Computed values

ωB97M-V/SMD//B3LYP-D4 predicts that the third saddle point along the reaction coordinate for Sn–O cleavage by HF₂⁻ in water (SnO₂ modeled as a SnF₃-OSn(OH)₃ cluster) (3 further explicit waters, etchant at 1 mol/L, a path on which the metal first binds the new group; at this point: Sn-O breaks) has a Sn-O WBO (bond to leaving group) of 0.14, an intrinsic atomic orbital partial charge on the central tin atom of 2.11 e and an intrinsic atomic orbital (IAO) charge of the departing oxygen of -0.91 e.
ωB97M-V/SMD//B3LYP-D4 predicts that the second transition state in the aqueous cleavage of the Sn-O bond of Sn(CH3)(OH)2-OSn(OH)2CH3 (a cluster model of a tin-oxo resist) by oxalic acid (3 further explicit waters, etchant at 1 mol/L, a path on which the metal first binds the new group; at this point: Sn-O forms) (remark: the vibrations don't confirm a saddle) has a Sn-O WBO (bond to leaving group) of 0.48 and an intrinsic atomic orbital (IAO) charge of the departing oxygen of -0.83 e.